DFT results

a 5-layer stack of MoS2 in AbA CaC AcA CaC AbA stacking (sites lettered from the bottom, anions in capitals) was studied in rev-vdW-DF2 (remark: not checked against measurements), where its spacing between the facing atomic planes of layers 1 and 2 (from the bottom) equals 3.019 Å, its spacing between the facing atomic planes of layers 2 and 3 (from the bottom) equals 3.041 Å, its spacing between the facing atomic planes of layers 3 and 4 (from the bottom) equals 3.041 Å and its spacing between the facing atomic planes of layers 4 and 5 (from the bottom) equals 3.019 Å.